{"compound": "cubic Rh", "space_group": "Fm-3m, cubic", "system": "interstitial S diffusion, p(S2) = 1 bar, dilute-solution approximation, compound formation neglected", "method": "PBEsol + harmonic transition-state theory on rescaled r2SCAN geometries and vibrations", "remark": "not checked against measurements; the small cell strains the saddle, raising its energy", "base-10 logarithm of the permeability in atoms per meter per second at 100 °C": -26.2, "base-10 logarithm of the permeability in atoms per meter per second at 400 °C": -6.8, "base-10 logarithm of the permeability in atoms per meter per second at 800 °C": 2.2}